When S3 Se2 Te1 Ti3 in R3 is calculated with HSE06+D3(BJ), the volume is 20 Å³ per atom.
When Ir1 P1 Sb1 in P2₁/c (+1.5% biaxial strain in the (001) plane) is calculated with r2SCAN meta-GGA (remark: without LO-TO splitting), the top optical phonon is 445 cm⁻¹.
We ran r2SCAN meta-GGA on ordered Zn₀.₇₅Cd₀.₂₅S₀.₂₅Se₀.₅Te₀.₂₅ in Pm and found that its mean electron mass is 0.13 electron masses.
When Mg3Ir2ZnSi2 in P3m1 is calculated with DFT-LDA, the energy of formation is -0.6 eV per atom.